Computed values

[DFT (PBE)] MgIn5 [P-62m], neutral Mg-on-In antisite (next to 10 In and 2 Mg), 36-atom cell: mean outward shift of the defect site's first shell of neighbours = -0.028 Å, largest shift of a host atom = 0.209 Å